At the r²SCAN+rVV10 with HSE06 band edges level, the Ga2O3(100) (C2/m)/AlGaAs2(100) (P-4m2) [zincblende (110)] interface shows a valence band offset ΔEv (positive if lower in AlGaAs2) of -3.36 eV and a conduction band offset ΔEc (positive if lower in AlGaAs2) of -0.938 eV. At the r²SCAN+rVV10 level, Fm-3m Ag(111) on R-3 Mo3Te4(10-11), fit 4 shows an ideal work of separation (W_sep) of 1.18 J m⁻², a shortest interatomic distance across the interface of 2.68 Å and a Φ(Ag) − Φ(Mo3Te4) of -0.652 eV.